First-principles data

## amorphous InGaZnO₄ quenched at 3 K/ps, O atom (bonded to 1 In, 2 Ga and 1 Zn; 2.49 Å from the defect) at an O vacancy (charge +2; the missing O was bonded to 3 In and 1 Zn; nearest metals In at 2.2 Å, In at 2.3 Å, In at 2.6 Å, Zn at 2.7 Å and Ga at 3.1 Å)
LAK on r2SCAN geometries results
remark: such values missed their lab check; a learned potential made the glass
electric quadrupole coupling constant C_Q of the O-17 nucleus: -1.42 MHz